Calculations on Ta₂Ba₅O₁₀ [C2, monoclinic] with DFT-r2SCAN yield a bulk modulus B of 89 GPa.
With r²SCAN+rVV10, we obtain for a (0 1 0)-oriented ordered In₀.₅Al₀.₅N surface [Pmc2₁, orthorhombic] an electron affinity (semilocal DFT) of 3.78 eV and an E_vac − E_VBM (semilocal DFT) of 5.55 eV.
With r²SCANh, we obtain for Ba₄Sb₂Te [I4̄2d, tetragonal] a volume per atom of 41.6 A^3/atom.
With DFT-r2SCAN, we obtain for BeCo₃Hf₂ [R3̄m, rhombohedral] an average formation energy E_f for a vacancy set of 1.81 eV.
Calculations on Ba3InO [Pm-3m] with DFT-r2SCAN yield a volume per atom of 33.5 A^3/atom.
Calculations on AlKSb₄ [Pnma, orthorhombic] with the study of doping limits (r²SCAN, against HSE06's band edges) yield a p-type Fermi-level pinning energy above the valence-band maximum of -0.21 eV and an n-type Fermi-level pinning position below the conduction band edge of -0.51 eV.
With r²SCAN+rVV10, we obtain for Al₂NiS₄ [P3̄m1, trigonal] an interlayer sliding barrier of 1.35 meV/Å² and an interlayer sliding barrier (at the harder gap if there are two) of 1.35 meV/Å².
Calculations on a (0 0 1)-oriented Fe₂YB₂ surface [I4/mmm, tetragonal] with RPBE yield an energy of adsorption of OH (GGA-RPBE) of -1.95 eV, a DFT-RPBE adsorption energy E_ads of Cl of -2.94 eV and a ΔE(*Cl) − ΔE(*OH) (GGA-RPBE) of -0.98 eV.